Calculated properties

| formula | space group | system | method | remark | m_e* [m_0] |
|---|---|---|---|---|---|
| MgZnSi2O6 | R3 | - | DFT (r2SCAN) | - | 0.40 |
| Ga8SnGeO16 | P-1 | -3% (010) biaxial strain | DFT (PBEsol) | - | 0.27 |
| Ba2In2O5 (barium indium oxide) | Ima2 | +1% uniaxial deformation along [100] | DFT (PBEsol) | - | 0.25 |
| PbTiO4 | Cmmm | - | DFT-LDA | - | 0.29 |
| Pb2TiSnO6 | Pmm2 | -0.75% (100) biaxial strain | revPBE | - | 0.60 |
| MnSnCl6 | R3 | - | rev-vdW-DF2 | - | 1.11 |
| wolframite-type scandium orthotantalate | P2/c | +3% uniaxial deformation along [001] | DFT (PBE) | doubtful | 1.82 |
| W3MoS7Te | - | sheet, -1.2% biaxial strain in its plane | DFT (r2SCAN) | - | 0.45 |
| Ge4S2SeTe | Pm | +3% biaxial strain in the (001) plane, other dimensions held | rev-vdW-DF2 | - | 0.26 |
| Li4NH (lithium nitride hydride) | I41/a | ε_biax = +2% in the (100) plane, all other strains zero | revPBE+D3(BJ) | - | 0.62 |
| Hf2SnSiO8 | I-4m2 | -4.5% biaxial strain in the (110) plane, other dimensions held | DFT (PBEsol) | - | 0.58 |
| La2O2Se | P-3m1 | +0.5% biaxial strain in the (10-10) plane | DFT (r2SCAN) | doubtful | 0.90 |